Simulation summary

crystal; space group; case; functional; result
face-centered cubic Pd; -; ε_biax = +1.5% in the (111) plane, all other strains zero; AM05; "D(E) averaged from about 0.2 eV below to about 0.2 eV above EF 2.293 states/eV per atom; average Fermi velocity 2.882 10⁵ m/s; strain energy per atom 8.791 meV per atom; average in-plane stress (tensile positive) 6.148 GPa"
NbPt₃; Pmmn; ε_biax = +1% in the (100) plane, all other strains zero; r2SCAN; "D(E) averaged from about 0.2 eV below to about 0.2 eV above EF 0.566 states/eV per atom; strain energy per atom 5.851 meV per atom; average in-plane stress (tensile positive) 5.904 GPa"